First-principles data

1. perovskite BaTiO3 with 1 Ba vacancy and 1 O vacancy in 8 formula units, lowest arrangement found, stress-free, space group Cm, pseudocubic axes a ≤ b ≤ c: DFT-LDA (remark: the same calculation in PBEsol on the r2SCAN+rVV10 structure missed its lab check) electronic dielectric constant along a 6.23, relative permittivity at optical frequencies for E ∥ b 6.23, clamped-ion dielectric constant in the c direction 5.59
2. anatase TiO<sub>2</sub>:In (4 In replacing Ti, 2 O vacancies, 8-formula-unit cell), lowest-energy configuration in the search, zero-stress geometry, symmetry C2/m, a ≤ b along the parent anatase axes: PBEsol on r2SCAN+rVV10 geometries (remark: this method missed its lab check; the anatase cell is partly reconstructed) electronic dielectric constant along a 4.43, relative permittivity at optical frequencies for E ∥ b 4.59, clamped-ion dielectric constant in the c direction 4.71
3. rutile TiO<sub>2</sub> with 2 Al_Ti and 1 V_O per 16-f.u. cell, lowest-energy configuration found, (001) film under -2% biaxial strain, space group Cm, ideal rutile axes with a ≤ b: GGA-PBEsol (remark: the same calculation in PBEsol on the r2SCAN+rVV10 structure missed its lab check; the rutile cell can't hold a distortion that may lower it) electronic dielectric constant along a 6.35, relative permittivity at optical frequencies for E ∥ b 6.35, clamped-ion dielectric constant in the c direction 7.65
4. perovskite (CaTiO<sub>3</sub>)_8 containing 1 Ti-site Al and 1 O-site F, lowest-energy config. found, stress = 0, SG P1, pseudocubic a ≤ b ≤ c: PBEsol on r2SCAN+rVV10 geometries (remark: this method missed its lab check) electronic dielectric constant along a 5.77, relative permittivity at optical frequencies for E ∥ b 5.81, clamped-ion dielectric constant in the c direction 5.68
5. Ruddlesden-Popper Sr<sub>3</sub>Ti<sub>2</sub>O<sub>7</sub> with 2 Sr replaced by Ca per 2 formula units, lowest arrangement found, stress-free, space group Cc, the ideal Ruddlesden-Popper cell's axes a ≤ b: PBEsol on r2SCAN+rVV10 geometries (remark: this method missed its lab check) electronic dielectric constant along a 5.50, relative permittivity at optical frequencies for E ∥ b 5.50, clamped-ion dielectric constant in the c direction 5.26
6. KTaO<sub>3</sub> (perovskite), film orientation: (001), biaxial strain: -3%, SG: I4cm, axes: pseudocubic, a ≤ b: DFT-LDA (remark: the same calculation in PBEsol on the r2SCAN+rVV10 structure missed its lab check; functionals give different space groups) electronic dielectric constant along a 5.25, relative permittivity at optical frequencies for E ∥ b 5.25, clamped-ion dielectric constant in the c direction 4.77
7. RP-phase Sr<sub>2</sub>TiO<sub>4</sub> co-doped with 2 La at the Sr site and 2 Al at the Ti site per 4 f.u., lowest arrangement found, stress-free, space group Pmma, the ideal Ruddlesden-Popper cell's axes a ≤ b: PBEsol on r2SCAN+rVV10 geometries (remark: this method missed its lab check) electronic dielectric constant along a 4.58, relative permittivity at optical frequencies for E ∥ b 4.58, clamped-ion dielectric constant in the c direction 4.57
8. TiO<sub>2</sub>:Lu,H (rutile, 1 Lu_Ti + 1 H_i in 8 f.u.), most stable ordering identified (P1), optimized at zero stress, undistorted rutile axes labeled so that a ≤ b: DFT-LDA (remark: the same calculation in PBEsol on the r2SCAN+rVV10 structure missed its lab check) electronic dielectric constant along a 6.47, relative permittivity at optical frequencies for E ∥ b 6.55, clamped-ion dielectric constant in the c direction 7.32
9. perovskite SrHfO3 with 1 Mg for Sr in 8 formula units, stress-free, space group Pm, pseudocubic axes a ≤ b ≤ c: DFT-LDA (remark: the same calculation in PBEsol on the r2SCAN+rVV10 structure missed its lab check) electronic dielectric constant along a 4.45, relative permittivity at optical frequencies for E ∥ b 4.39, clamped-ion dielectric constant in the c direction 4.39
10. PrScO<sub>3</sub> (perovskite), space group Pnma, zero stress, pseudocubic axes with a ≤ b ≤ c: r2SCAN+rVV10 (remark: not checked against measurements; from finite fields, so perhaps 2-3% low) electronic dielectric constant along a 4.43, relative permittivity at optical frequencies for E ∥ b 4.63, clamped-ion dielectric constant in the c direction 4.63
11. anatase TiO2 with 1 La for Ti and 1 Ta for Ti in 16 formula units, lowest arrangement found, stress-free, space group C2, the ideal anatase cell's axes a ≤ b: GGA-PBEsol (remark: the same calculation in PBEsol on the r2SCAN+rVV10 structure missed its lab check) electronic dielectric constant along a 6.23, relative permittivity at optical frequencies for E ∥ b 6.23, clamped-ion dielectric constant in the c direction 5.63
12. Ruddlesden-Popper Sr<sub>2</sub>TiO<sub>4</sub> with 4 Sr replaced by Pb per 4 formula units, lowest arrangement found, stress-free, space group P21/m, the ideal Ruddlesden-Popper cell's axes a ≤ b: PBEsol on r2SCAN+rVV10 geometries (remark: this method missed its lab check) electronic dielectric constant along a 6.45, relative permittivity at optical frequencies for E ∥ b 5.92, clamped-ion dielectric constant in the c direction 5.77